Computed values

niobium monophosphide (space group I4₁md, #109), free-standing [100] NW (diameter 0.99 nm), 16 atoms per unit cell, composition Nb₈P₈, competing magnetic state with local moments up to 0.52 μ_B summing to 0.49 μ_B by RPBE on rescaled r2SCAN geometries → E − E_ref per 16-atom cell (ref. = spin state with local moments up to 0.5 μB and a summed moment of 0.66 μB) 0.007 eV